Calculated properties

Task: estimate the DFT (r2SCAN) result for Sr$_2$ScPd$_3$Sb$_4$ (strontium scandium palladium antimonide) (space group P$\bar{4}$m2).
Answer: states at Fermi level with spin-orbit coupling 0.47 per eV per atom

Q: What does DFT (r2SCAN) give for the Ba-Pt-Au compound Ba$_2$PtAu (space group Amm2)?
A: The unscreened plasma energy of free electrons is 3.84 eV, the least unscreened plasma energy over polarisations is 3.35 eV, the lowest plasmon is 8.25 eV, the sunlight absorbed by an opaque piece is 57 %, the daylight through a 10 nm film is 35 % and the width of hyperbolic range is 0.00 eV.

Q: What does DFT (r2SCAN) give for Sc$_3$Pd$_2$Si$_4$ (scandium palladium silicide) (space group C2/m)?
A: The bulk modulus is 125 GPa.

Task: estimate the DFT (r2SCAN) result for Y4GeSi3 (space group Pmm2).
Answer: wavelength (dip in reflectance) 720 nm and reflectance (dip in reflectance) 40 %

Q: What does DFT (r2SCAN) give for the La-Sc-Ni compound La$_2$ScNi$_9$ (space group R$\bar{3}$m)?
A: The shear modulus is 46.5 GPa, the Young's modulus is 125 GPa, the Poisson ratio is 0.34, the density is 8.19 g/cm³, the hydrostatic bulk modulus is 131 GPa and the universal anisotropy index is 0.16.

Q: What does DFT (r2SCAN) give for the La-Ir-Pd-Cu compound La$_2$IrPdCu (space group P4/nmm)?
A: The unscreened plasma energy of free electrons is 3.25 eV, the least unscreened plasma energy over polarisations is 1.87 eV, the lowest plasmon is 10.82 eV, the sunlight absorbed by an opaque piece is 45 %, the daylight through a 10 nm film is 23 % and the width of hyperbolic range is 0.00 eV.

Task: estimate the DFT (r2SCAN) result for the La-Rh-In compound La$_3$Rh$_4$In$_2$ (space group C2/m).
Answer: unscreened plasma energy of free electrons 3.37 eV, least unscreened plasma energy over polarisations 2.43 eV, lowest plasmon 11.33 eV, sunlight absorbed by an opaque piece 43 %, daylight through a 10 nm film 25 % and width of hyperbolic range 0.00 eV

Q: What does DFT (r2SCAN) give for Sc$_6$AsP$_2$Se$_3$ (space group C2/m)?
A: The bulk modulus is 92 GPa.

Task: estimate the DFT (r2SCAN) result for Zr2Rh3Al (space group P63/mmc).
Answer: colour CIELAB (L*) 82, colour CIELAB (a*) 3, colour CIELAB (b*) 3 and colour CIELAB (C*) 4

Q: What does DFT (r2SCAN) give for Al5S8 (space group F-43m)?
A: The colour CIELAB (L*) is 43, the colour CIELAB (a*) is -3, the colour CIELAB (b*) is -7 and the colour CIELAB (C*) is 8.

Q: What does DFT (r2SCAN) give for Zr2Co2Zn (space group P4/mbm)?
A: The field gradient Vzz (Zr) is 6.05 ×10²¹ V/m², the field gradient's asymmetry (Zr) is 0.50, the quadrupole coupling size (Zr) is 25.7 MHz, the highest NQR line (Zr) is 7.40 MHz, the field gradient Vzz (Co) is -2.97 ×10²¹ V/m² and the field gradient's asymmetry (Co) is 0.87.

Q: What does DFT (r2SCAN) give for SrRh2InSn (space group P4/nmm) (remark: metallic, and in good metals electrons carry most of the heat)?
A: The bulk over shear modulus is 3.25, the longitudinal sound speed is 4.14 km/s, the transverse sound speed is 1.94 km/s, the mean sound speed is 2.18 km/s, the Debye temperature is 231 K and the minimum lattice thermal conductivity is 0.56 W/(m K).

Task: estimate the DFT (r2SCAN) result for MgTiIr2 (space group Fm-3m).
Answer: volume 15 Å³/atom

Task: estimate the hybrid DFT (HSE06) result for Ba$_2$LaFeO$_5$ (barium lanthanum iron oxide) (space group P2$_1$/c).
Answer: theoretical least direct gap 4.43 eV

Q: What does DFT (r2SCAN) give for the La-Sc-Ag-In compound LaSc$_2$Ag$_2$In$_2$ (space group R$\bar{3}$m)?
A: The unscreened plasma energy of free electrons is 1.86 eV, the least unscreened plasma energy over polarisations is 1.76 eV, the lowest plasmon is 11.60 eV, the sunlight absorbed by an opaque piece is 48 %, the daylight through a 10 nm film is 27 % and the width of hyperbolic range is 0.00 eV.

Task: estimate the DFT (r2SCAN) result for Ca2Mg5Si8O22F2 (space group C2/m).
Answer: elastic constant (C44) 79.2 GPa, elastic constant (C55) 71.3 GPa, elastic constant (C66) 48.9 GPa, elastic constant (C15) -14.2 GPa, elastic constant (C25) -7.2 GPa and elastic constant (C35) -39.1 GPa